Computed values

Calculations on rhombohedral Na2CaPbBr6 (sodium calcium lead bromide) (space group R3) with PET-OMAD-S (machine-learned potential) yield an elastic stiffness constant C44 of 9.15 GPa, a ν (Hill average) of 0.344, a polycrystalline P-wave velocity of 2.735 km/s, a polycrystalline transverse sound velocity of 1.332 km/s and a Debye temperature from elastic constants of 140.8 K.

With MACE-MPA-0 (machine-learned potential), we obtain for Zr4RhIn (space group P4/mmm) an elastic stiffness constant C44 of 66.82 GPa, a ν (Hill average) of 0.346, a polycrystalline P-wave velocity of 4.876 km/s, a polycrystalline transverse sound velocity of 2.366 km/s and a Debye temperature from elastic constants of 286.9 K.

Calculations on rhombohedral Al2As3Ga2Sb (space group R3m) with GGA-PBEsol yield an elastic stiffness constant C44 of 33.02 GPa, a ν (Hill average) of 0.260, a Vickers hardness HV from an empirical formula of 5.609 GPa, a polycrystalline P-wave velocity of 4.974 km/s, a polycrystalline transverse sound velocity of 2.832 km/s and a Debye temperature from elastic constants of 324.0 K.

With PET-MAD-S 1.6 (machine-learned potential), we obtain for tetragonal Y-Sc-Cu compound YScCu2 (space group P4/mmm) an elastic stiffness constant C44 of 33.52 GPa, a ν (Hill average) of 0.298, a polycrystalline P-wave velocity of 4.642 km/s, a polycrystalline transverse sound velocity of 2.490 km/s and a Debye temperature from elastic constants of 311.2 K.

Calculations on tetragonal Ba-La-Au compound Ba2LaAu (space group P4/mmm) with PET-MAD-S 1.6 (machine-learned potential) yield an elastic stiffness constant C44 of 14.93 GPa, a ν (Hill average) of 0.253, a polycrystalline P-wave velocity of 2.456 km/s, a polycrystalline transverse sound velocity of 1.413 km/s and a Debye temperature from elastic constants of 136.8 K.

Calculations on MgCdZn2O4 (space group I-42m) with PET-MAD-S 1.6+D3(BJ) (machine-learned potential) yield an elastic stiffness constant C44 of 55.13 GPa, a ν (Hill average) of 0.385, a polycrystalline P-wave velocity of 5.674 km/s, a polycrystalline transverse sound velocity of 2.457 km/s and a Debye temperature from elastic constants of 354.9 K.

Calculations on trigonal AlGa3N3P (space group P3m1) with PET-OMat-S (machine-learned potential) yield an elastic stiffness constant C44 of 64.89 GPa, a ν (Hill average) of 0.260, a Vickers hardness HV from an empirical formula of 11.01 GPa, a polycrystalline P-wave velocity of 6.899 km/s, a polycrystalline transverse sound velocity of 3.929 km/s and a Debye temperature from elastic constants of 544.8 K.

With GFN1-xTB (tight binding), we obtain for trigonal GeSi3Sn2 (space group P3m1) an elastic stiffness constant C44 of 20.83 GPa, a ν (Hill average) of 0.337, a Vickers hardness HV from an empirical formula of 3.671 GPa, a polycrystalline P-wave velocity of 4.833 km/s, a polycrystalline transverse sound velocity of 2.394 km/s and a Debye temperature from elastic constants of 271.0 K.

Calculations on rhombohedral Ga5P4Sb (space group R3m) with GGA-PBEsol yield an elastic stiffness constant C44 of 39.02 GPa, a ν (Hill average) of 0.259, a Vickers hardness HV from an empirical formula of 6.367 GPa, a polycrystalline P-wave velocity of 5.334 km/s, a polycrystalline transverse sound velocity of 3.043 km/s and a Debye temperature from elastic constants of 361.1 K.

With GGA-PBEsol, we obtain for InAl3N2As2 (space group P3m1) an elastic stiffness constant C44 of 31.78 GPa, a ν (Hill average) of 0.332, a polycrystalline P-wave velocity of 5.723 km/s, a polycrystalline transverse sound velocity of 2.869 km/s and a Debye temperature from elastic constants of 370.0 K.

Calculations on cubic SnPtGe (tin platinum germanide) (space group F-43m) with r²SCAN yield an elastic stiffness constant C44 of 15.59 GPa, a ν (Hill average) of 0.424, a polycrystalline P-wave velocity of 3.686 km/s, a polycrystalline transverse sound velocity of 1.340 km/s and a Debye temperature from elastic constants of 165.5 K.

Calculations on cubic Ir-Cu-Al compound Ir2CuAl (space group Fm-3m) with GGA-PBEsol yield an elastic stiffness constant C44 of 158.9 GPa, a ν (Hill average) of 0.312, a polycrystalline P-wave velocity of 5.154 km/s, a polycrystalline transverse sound velocity of 2.693 km/s and a Debye temperature from elastic constants of 380.9 K.

With PET-OMat-S (machine-learned potential), we obtain for trigonal Mn-Al compound Mn7Al2 (space group P-3m1) an elastic stiffness constant C44 of 76.43 GPa, a ν (Hill average) of 0.207, a polycrystalline P-wave velocity of 5.906 km/s, a polycrystalline transverse sound velocity of 3.588 km/s and a Debye temperature from elastic constants of 520.9 K.

With SevenNet-0 (machine-learned potential), we obtain for trigonal BBrO3Pb2 (space group P321) an elastic stiffness constant C44 of 7.46 GPa, a ν (Hill average) of 0.325, a polycrystalline P-wave velocity of 2.650 km/s, a polycrystalline transverse sound velocity of 1.349 km/s and a Debye temperature from elastic constants of 161.5 K.

Calculations on trigonal Hg4SSe2Te (space group P3m1) with Stillinger-Weber (force field) yield an elastic stiffness constant C44 of 16.55 GPa, a ν (Hill average) of 0.348, a polycrystalline P-wave velocity of 3.014 km/s, a polycrystalline transverse sound velocity of 1.457 km/s and a Debye temperature from elastic constants of 159.4 K.

With GGA-PBEsol, we obtain for Ga2Al2PBi3 (space group P3m1) an elastic stiffness constant C44 of 19.77 GPa, a ν (Hill average) of 0.299, a polycrystalline P-wave velocity of 3.552 km/s, a polycrystalline transverse sound velocity of 1.901 km/s and a Debye temperature from elastic constants of 206.8 K.

With Stillinger-Weber (force field), we obtain for rhombohedral Hg4STe3 (space group R3m) an elastic stiffness constant C44 of 14.26 GPa, a ν (Hill average) of 0.349, a polycrystalline P-wave velocity of 2.915 km/s, a polycrystalline transverse sound velocity of 1.402 km/s and a Debye temperature from elastic constants of 149.0 K.

Calculations on trigonal Ni-Cu-Ga compound NiCu3Ga2 (space group P-3m1) with PET-OMat-S (machine-learned potential) yield an elastic stiffness constant C44 of 25.44 GPa, a ν (Hill average) of 0.389, a polycrystalline P-wave velocity of 4.314 km/s, a polycrystalline transverse sound velocity of 1.839 km/s and a Debye temperature from elastic constants of 263.1 K.

Calculations on PtSiP2 (space group P-4m2) with PET-OMat-S (machine-learned potential) yield an elastic stiffness constant C44 of 37.30 GPa, a ν (Hill average) of 0.382, a polycrystalline P-wave velocity of 4.926 km/s, a polycrystalline transverse sound velocity of 2.156 km/s and a Debye temperature from elastic constants of 273.3 K.

With SevenNet-0 (machine-learned potential), we obtain for tetragonal AsHf2PRh2 (space group P-4m2) an elastic stiffness constant C44 of 12.36 GPa, a ν (Hill average) of 0.458, a polycrystalline P-wave velocity of 4.125 km/s, a polycrystalline transverse sound velocity of 1.145 km/s and a Debye temperature from elastic constants of 147.7 K.

Calculations on tetragonal Ru-Rh-Zn compound RuRh2Zn (space group P4/mmm) with MACE-MPA-0 (machine-learned potential) yield an elastic stiffness constant C44 of 120.4 GPa, a ν (Hill average) of 0.293, a polycrystalline P-wave velocity of 5.685 km/s, a polycrystalline transverse sound velocity of 3.075 km/s and a Debye temperature from elastic constants of 424.8 K.

With PET-OMAD-S (machine-learned potential), we obtain for trigonal BaMgNa2O8V2 (space group P-3) an elastic stiffness constant C44 of 32.86 GPa, a ν (Hill average) of 0.298, a polycrystalline P-wave velocity of 5.465 km/s, a polycrystalline transverse sound velocity of 2.934 km/s and a Debye temperature from elastic constants of 411.9 K.

With GGA-PBEsol, we obtain for cubic Mn-Ni compound MnNi7 (space group Fm-3m) an elastic stiffness constant C44 of 149.4 GPa, a largest atomic spin magnetic moment of 3.162 μ_B, a ν (Hill average) of 0.286, a polycrystalline P-wave velocity of 6.275 km/s, a polycrystalline transverse sound velocity of 3.434 km/s and a Debye temperature from elastic constants of 518.7 K.

Calculations on Sn3P4 (space group P-43m) with GGA-PBEsol yield an elastic stiffness constant C44 of 38.35 GPa, a ν (Hill average) of 0.223, a polycrystalline P-wave velocity of 4.185 km/s, a polycrystalline transverse sound velocity of 2.499 km/s and a Debye temperature from elastic constants of 284.9 K.